Computed values

Q: What does HSE give for WC-type zirconium monotelluride (+1.5% uniaxial deformation along [11-20], cell otherwise fixed)?
A: The calculated energy gap is 0.00 eV.

Q: What does PBEsol+D3(BJ)+SOC give for KRbZnSnTe₄ (I222, no. 23)?
A: The calculated energy gap is 0.51 eV.

Q: What does GFN1-xTB (tight binding) give for SnCGeSi5 (Pmm2) (+6.75% shear strain between [001] and [010])?
A: The lowest optical phonon frequency at Γ (imaginary shown as negative) is 52.31 cm⁻¹.

Q: What does vdW-DF-cx give for HgGaBr (P3m1, no. 156)?
A: The volume per atom is 28.4 Å^3/atom.

Q: What does BLYP+D3(BJ) give for SrCaO₄ (P2/c, no. 13)?
A: The isotropic aggregate VS is 3.211 km/s and the Debye temperature derived from elastic moduli is 441.4 K.

Task: estimate the r²SCAN+D3(BJ) result for BiAsSe (C2/m, no. 12) (P = 1 GPa).
Answer: cell parameter a 5.704 Å, unit-cell parameter b 5.639 Å, unit-cell edge length c 10.00 Å, ρ 7.493 g/cm³, mean distance to the closest neighbouring atom 2.680 Å and distance from arsenic to the closest atom in its first coordination shell 2.452 Å

Q: What does GGA-PBEsol give for PGaSO₆ (P312, no. 149) (remark: doubtful)?
A: The mean high-frequency relative permittivity is 7.484 and the static refractive index n(0) averaged over directions is 2.736.

Q: What does AM05 give for LaPdP (P6₃/mmc, no. 194)?
A: The N(E) within ~0.2 eV of EF is 0.357 states/eV per atom.

Task: estimate the HSE result for Al3As2Sb (I-4m2).
Answer: lowest optical phonon frequency at Γ (imaginary shown as negative) 76.64 cm⁻¹

Q: What does HSE give for MoTaNbC3 (P-3m1)?
A: The bulk modulus B is 350 GPa.

Task: estimate the r²SCAN result for Na₂InYI₆ (R3, no. 146).
Answer: effective mass of electrons 1.04 mₑ

Q: What does rMS-RPBEl give for Ag2CdSiSe4 (I-42m)?
A: The volume per atom is 26.3 Å^3/atom.

Q: What does PET-OMAD-S (machine-learned potential) give for In₅GaS₈ (I-4, no. 82) (+2% [110] uniaxial strain) (remark: without LO-TO splitting)?
A: The ω_max(Γ) is 324 cm⁻¹.

Task: estimate the OFR2 result for BeZn₃Te₄ (P-4m2, no. 115).
Answer: volume per atom 26.4 Å^3/atom

Task: estimate the rVV10 result for ZrTiSe4 (P2/m) (+1.5% biaxial strain in the (100) plane).
Answer: lowest optical phonon frequency at Γ (imaginary shown as negative) -73.69 cm⁻¹

Q: What does r²SCAN give for Ta₂PtAl₃ (P3m1, no. 156)?
A: The lowest optical phonon frequency at Γ (imaginary shown as negative) is -49.27 cm⁻¹.

Task: estimate the MACE-MPA-0 (machine-learned potential) result for BeZnPb₂As₄ (I-4, no. 82).
Answer: ΔHf -0.01 eV atom⁻¹

Task: estimate the PET-MAD-S 1.6 (machine-learned potential) result for C54 titanium digermanide ((001) biaxial strain, ε = +0.5%).
Answer: lowest optical phonon frequency at Γ (imaginary shown as negative) 75.29 cm⁻¹

Q: What does r²SCAN give for Li₃Ti₃Ir₃Sn₂Si (Imm2, no. 44)?
A: The Γ-point frequency of the computational cell's topmost phonon branch is 468.2 cm⁻¹ and the mixing energy relative to LiTiIrSn and LiTiIrSi in the F-43m structure is 7.101 meV/atom.

Task: estimate the r²SCAN result for HfZrNb₂V₄Ge₄ (I4mm, no. 107) (remark: without LO-TO splitting).
Answer: ω_max(Γ) 327 cm⁻¹

Task: estimate the GGA-PBEsol result for ruthenium monosilicide (RuSi) (Pnma, no. 62).
Answer: ΔHf -0.61 eV atom⁻¹
In the lab, RuSi (phase not stated) shows a formation enthalpy of -84.5 kJ/mol (298 K).

Task: estimate the vdW-DF3-opt1 result for Re₄S₄Te₃Se (R3m, no. 160).
Answer: ΔHf -0.47 eV atom⁻¹

Q: What does LDA give for MgLaCu2 (Fm-3m)?
A: The volume per atom is 18.9 Å^3/atom.

Q: What does PET-OMat-S (machine-learned potential) give for CrMn₂Ga (Fm-3m, no. 225) ((001) biaxial strain, ε = -1.2%)?
A: The lowest optical phonon frequency at Γ (imaginary shown as negative) is 152.8 cm⁻¹.

Q: What does PET-OMat-S (machine-learned potential) give for Ir₂CdAl (P4/mmm, no. 123)?
A: The bulk modulus B is 182 GPa.

Task: estimate the GGA-PBEsol result for Ca₃Pd₂Au (P4/mmm, no. 123).
Answer: calculated energy gap 0.00 eV

Q: What does LDA give for PbCd5Te6 (R3) (remark: without LO-TO splitting)?
A: The ω_max(Γ) is 161 cm⁻¹.

Q: What does GGA-PBEsol give for Cs2Au2TeSe5 (C2)?
A: The volume per atom is 31.1 Å^3/atom.

Task: estimate the r²SCAN result for stannite copper cadmium germanium selenide (I-42m, no. 121).
Answer: ρ 5.637 g/cm³, mean distance to the closest neighbouring atom 2.440 Å, cell parameter a 5.777 Å, unit-cell edge length c 11.09 Å and mean distance between the selenium site and the 4 closest atoms 2.474 Å
Experimentally, it has a density of 5.707 g/cm³ (stannite, 300 K, X-ray) and a = 5.749, c = 11.056 Å (stannite, 300 K).

Task: estimate the N12 result for CaZnSi (I4₁md, no. 109).
Answer: N(E) within ~0.2 eV of EF 0.484 states/eV per atom

Task: estimate the vdW-DF-cx result for Ca₃YLu₂Co₆ (Cmmm, no. 65).
Answer: N(E) within ~0.4 eV of EF 1.540 states/eV per atom

Task: estimate the r²SCAN+D3(BJ)-ATM result for Li₂AlRhO₄ (P2/m, no. 10).
Answer: effective mass of electrons 1.07 mₑ